DFT results

gaseous Ga(OH2), name: aquagallium | ωB97M-V//ωB97X-D3(BJ) | Ga 4p contribution to the orbital occupied by the extra electron in the fragmented anion 99 % | r_rms of the excess-electron orbital (fragmented anion) 2.5 Å
w-AlN, missing aluminum atom, charge 0, spin 3/2, about C3v symmetry, nucleus: Al with 4 N at 1.89 to 1.91 Å, 5.94 Å from the atom with the most spin | DD-PBE0 on HSE06 geometries (remark: the isotropic part lacks core polarization) | ²⁷Al isotropic hyperfine coupling constant 1.02 MHz | ²⁷Al anisotropic hyperfine constant b (A∥ = a + 2b) 0.13 MHz
wz-AlN:Ca,Ti with 8.33% Ca and 8.33% Ti as percentages of all cation sites, (0001) film, in-plane biaxial strain -1%, a single quasi-random Al40Ca4Ti4N48 configuration | r²SCAN (remark: the same calculation in r2SCAN+rVV10 missed its lab check) | ε∞,⊥ 4.68 | optical dielectric constant along the c-axis 4.97
gaseous Si(OMe)3(OCH2CF3)⁺, doublet, cation of: trimethoxy(2,2,2-trifluoroethoxy)silane | ωB97X-D3(BJ) | Si partial atomic charge (Hirshfeld) 0.60 e | min. Hirshfeld charge, single OCH3 ligand -0.01 e | max q_Hirshfeld(OMe ligand) 0.41 e | Hirshfeld charge on the 2,2,2-trifluoroethoxo ligand 0.00 e | Hirshfeld spin population on the Si atom 0.01 | lowest single-ligand methoxide spin population (Hirshfeld analysis) 0.03
180° wall between polar domains on the (10-10) plane of wurtzite Al0.926Mg0.037Ti0.037N, IDB* zigzag wall, one random alloy configuration, 216-site supercell | LDA on r2SCAN+rVV10 geometries (remark: not checked against measurements) | DW energy 241 mJ/m² | mean energy barrier for one-step propagation of a planar domain wall 464 mJ/m²
gas-phase dissociative electron attachment e⁻ + Sn(OMe)4 → Sn(OMe)3⁻ + OCH3 | B2GP-PLYP-D3(BJ)//ωB97X-D3(BJ) (remark: not checked against measurements) | minimum energy thermochemically required for the reaction at 0 K 0.03 eV
heavily boron-doped 3C-SiC (F-43m, doping concentration 1.8×10²¹ cm⁻³, 3.7% C-site substitution), neutral dopants in a periodic supercell, undoped r2SCAN lattice parameters, without SOC | HSE06 on r2SCAN geometries (remark: not checked against measurements) | theoretical host Eg without dopants 2.224 eV
Al_i in amorphous CaMgSi2O6, 0 charge state, average over supercells | r²SCAN (remark: a learned potential made the glass; charge or spin leaves the guest in some cells) | atoms-in-molecules charge of Al in the pre-migration state 2.58 e | net spin moment at the start of migration 1 μB | nearest-neighbour distance of Al in the initial state of migration 1.71 Å | strain energy of the amorphous host at the initial state of the hop 11.82 eV
clean Mo(110), reaction [C2H5O]* + HfCl4 → Cl* + [C2H5O]HfCl3 at a full inhibitor layer of ethanol (bound by EtOH → C2H5O* + ½ H2; 5.9 per nm²), less one molecule per cell,, 1.54 nm² periodic slab, gas held at 10 Pa | transition-state theory on rev-vdW-DF2//r2SCAN+rVV10 (remark: not checked against measurements; the reference layer relaxed to a lower form; with estimated vibrations) | Arrhenius activation energy for desorption of the gaseous product at 250 °C 0.91 eV | 250 °C desorption rate constant of the gaseous product, as log10(k/s⁻¹) 10.2
perovskite CaTiO3, (001) film clamped to the lattice of SrMoO3, space group Pmn21, pseudocubic axes a ≤ b | GGA-PBEsol (remark: not checked against measurements; the cell is polar, so this may be a frozen ferroelectric's response) | ionic polarisation (point-charge model, formal valences) 31.2 μC/cm²
intrinsic stacking fault on (1 1 1) with displacement vector 1/6[1 1 -2] in fcc Al | r²SCAN | excess volume per unit area 0.05 Å | minimum Al-Al distance 2.82 Å
amorphous mixed oxide of indium, gallium and zinc in the atomic proportions 1:3:6, Zn atom (bonded to 5 O at 1.94 to 2.25 Å), quenched structure 1, no defects | LAK on r2SCAN geometries (remark: such values missed their lab check; a learned potential made the glass) | ⁶⁷Zn C_Q -20.9 MHz
reaction Ni(EtCp)* → Ni(cyclo[C(CHCH3)CHCHCHCH])* + H* on Ni/Si-terminated NiSi(111) | rev-vdW-DF2 (remark: this method missed its lab check; the barrier may be too low, as DFT didn't follow the whole path) | activation energy from the adsorbed reactant 0.71 eV
N_O defect in a-In-Ga-O (In/Ga = 3/1), oxygen position formerly bound to one gallium (2.01 Å) and three indium atoms (2.07, 2.08, 2.28 Å) | HISS (remark: a learned potential made the glass; not checked against measurements, and a related check on crystals missed; a single hole may be bound too weakly; one site in one model) | effective Hubbard correlation energy U of the defect -0.26 eV
hydroxylated (-111)-oriented monoclinic HfO2 surface with 2.3 × 10¹⁴ terminal and 2.3 × 10¹⁴ bridging OH per cm², band of the Hf-O stretch of OH bonded to Hf (mixed with the torsion of OH bonded to Hf; one mode per cell) at the reacting site before the step OH* + aniline → NHPh* + H2O, lateral cell size 1.3 nm² | r2SCAN+rVV10 | average length of the bonds undergoing the stretching vibration 2.037 Å | Cartesian interatomic force constant along the bond 12.6 eV/Å² | portion of the band attributable to the stated motion 68 %
MgO in Fm-3m, germanium substituting for magnesium | DD-RSH-CAM (remark: the host's gap may be too wide) | (0/2+) CTL above the VBM 5.71 eV | (0/2+) CTL below the CBM 2.81 eV
ZnGaInO4 in P2/m, phosphorus substituting for oxygen, Ga and Zn ordered in rows, charge 0, spin 1/2, on the O site with 2 Ga and 2 Zn at a mean 2.03 Å, about Cs symmetry, nucleus: O with 2 Ga at 1.86 to 1.87 Å and 1 Zn at 2.04 Å, 2.96 Å from the atom with the most spin | HSE (remark: this charge is never the stable one) | ¹⁷O HFC principal value Aii (lowest in magnitude) -23.3 MHz | oxygen-17 hyperfine interaction tensor eigenvalue with the middle absolute value -23.5 MHz | ¹⁷O principal hyperfine coupling constant (largest in magnitude) -42.6 MHz | core-polarisation term of the isotropic ¹⁷O HFCC 4.79 MHz
gas-phase reaction [TiH4]2 → 2 TiH4 | ωB97M(2)//PBE0-D3(BJ) (remark: not checked against measurements) | dissociation enthalpy at 298 K 202.3 kJ mol⁻¹
gas-phase dissociative ionization e⁻ + Ti(OMe)4(OH2) → Ti(OMe)4⁺ + H2O + 2 e⁻ | B2GP-PLYP-D3(BJ)//ωB97X-D3(BJ) (remark: not checked against measurements) | minimum energy thermochemically required for the reaction at 0 K 9.15 eV
amorphous In-Ga-Zn oxide (In:Ga:Zn = 2:1:1), O atom (bonded to 4 In; 3.60 Å from the defect) at interstitial H (charge +1; as a hydroxyl; nearest metals Zn at 2.5 Å, In at 2.5 Å, In at 2.6 Å, Ga at 2.7 Å and In at 3.1 Å) | HSE06 on r2SCAN geometries (remark: such values missed their lab check; a learned potential made the glass; the sign means little, as η is near 1) | electric quadrupole coupling constant C_Q of the O-17 nucleus 2.58 MHz
the reaction SiF2I* → SiF2* + I* on Si-terminated TaSi2(10-12) | harmonic transition-state theory on rev-vdW-DF2 (remark: this method missed its lab check on barriers; the surface itself rearranges) | log10(k_rev/s⁻¹) at 300 °C, per site at unit coverages 9.0
am-Ga2O3, O atom (bonded to 3 Ga at 1.78 to 2.27 Å), quenched structure 1, no defects | r2SCAN with semicore states (remark: such values missed their lab check; a learned potential made the glass; the sign means little, as η is near 1) | electric quadrupole coupling constant C_Q of the O-17 nucleus 5.91 MHz
alpha-Al2O3 in R-3c, Sb on Al's site, net spin 1 μB at charge -3 and 0 μB at charge -4, in a metastable form at charge -4 | DD-r2SCAN (remark: one charge is never the lowest (negative U); an unsure charge correction; such values missed their lab check) | vertical excitation energy from the defect level to the CBM, initial charge state -4 2.86 eV | vertical photoluminescence energy for hole capture at charge -4 7.29 eV
one Ir atom on unsupported monolayer h-BN with one missing B atom | RPBE on r2SCAN+rVV10 geometries (remark: not checked against measurements; leaving the opening costs more) | activation energy for penetration of the sheet from the site where it lands 2.23 eV